Q: What does r2SCAN+rVV10 give for a shorted capacitor of polar (Pca21) Hf0.5Zr0.5O2 (001) between Hf(0001) electrodes (8 cation planes thick, ordered alloy, hcp Hf strained to fit the film, abrupt single-domain model, polarization counted from cubic fluorite, polarized from bottom to top, with one O moved from the film's outermost layer into the electrode at the bottom interface, one per 79 Å², neutral cell, planes counted from the interface that the polarization points away from) (remark: not checked against measurements; the electrode is strained by up to 5.1%)?
A: The energy shift of the bands in cation layer 7 upon defect formation (EF set to zero) is 0.00 eV and the energy shift of the bands in cation layer 8 upon defect formation (EF set to zero) is 0.00 eV.

Task: estimate the r2SCAN+rVV10 result for a shorted FeCAP made of (001)-oriented Pca21 Hf0.5Zr0.5O2 and W(110) electrodes (8-cation-plane ordered-alloy film, bcc W electrodes strained to the film's in-plane lattice, abrupt monodomain model, P referenced to cubic fluorite, P pointing up (bottom to top), one O interstitial between cation planes 6 and 7 counted from the bottom, 1 per 79 Å², charge-neutral supercell, layers numbered from the interface P points away from) (remark: not checked against measurements; the added atom left the layer that it was put in).
Answer: energy shift of the bands in cation layer 7 upon defect formation (EF set to zero) 0.22 eV and energy shift of the bands in cation layer 8 upon defect formation (EF set to zero) -0.11 eV

Task: estimate the r2SCAN+rVV10 result for a shorted capacitor of wurtzite AlN (0001) between RuAl(110) electrodes (8 cation planes thick, CsCl-type RuAl strained to fit the film, abrupt single-domain model, polarized from bottom to top, with one N moved from the film's outermost layer into the electrode at the bottom interface, one per 83 Å², neutral cell, planes counted from the interface that the polarization points away from) (remark: not checked against measurements; the electrode is strained by up to 6.2%).
Answer: energy shift of the bands in cation layer 7 upon defect formation (EF set to zero) -0.01 eV and energy shift of the bands in cation layer 8 upon defect formation (EF set to zero) -0.01 eV

Task: estimate the r2SCAN+rVV10 result for a Pca2_1 HfO2(001) ferroelectric capacitor with RhAl(110) top and bottom electrodes in short circuit (8 cation planes thick, CsCl-type RhAl strained to fit the film, abrupt single-domain model, polarization counted from cubic fluorite, polarized from bottom to top, with one O moved from the film's outermost layer into the electrode at the bottom interface, one per 79 Å², neutral cell, planes counted from the interface that the polarization points away from) (remark: not checked against measurements; an electrode reconstructed).
Answer: energy shift of the bands in cation layer 7 upon defect formation (EF set to zero) -0.04 eV and energy shift of the bands in cation layer 8 upon defect formation (EF set to zero) -0.01 eV